Calculations on the reaction [CH3S]* + Hf(NMe2)4 → NMe2* + [CH3S]Hf(NMe2)3 (Hf(NMe2)4 = tetrakis(dimethylamido)hafnium) at a full inhibitor layer of methanethiol (bound by MeSH → CH3S* + ½ H2; 6.3 per nm²) on clean Ru(0001) (A = 1.57 nm², P = 10 Pa) with transition-state theory on rev-vdW-DF2//r2SCAN+rVV10 (remark: not checked against measurements; with estimated vibrations) yield a log10 of the rate constant of the reaction from the adsorbed state in s⁻¹ (250 °C) of -14.9. Calculations on the reaction [C5H7O2]* + Hf(NMe2)4 → NMe2* + [C5H7O2]Hf(NMe2)3* (Hf(NMe2)4 = tetrakis(dimethylamido)hafnium) at a full inhibitor layer of acetylacetone (enol) (bound by Hacac + OH* → C5H7O2* + H2O; 3.6 per nm²), less one molecule per cell, on amorphous Al2O3 with 7.2 OH per nm² (1.11 nm² cell, gas at 10 Pa) with transition-state theory on optB88-vdW//r2SCAN+rVV10 (remark: not checked against measurements; an unconfirmed saddle; one patch of a glass that a learned potential made; the slab has a lower form; with estimated vibrations) yield a log10 of the rate constant of the reaction from the adsorbed state in s⁻¹ (250 °C) of -16.0.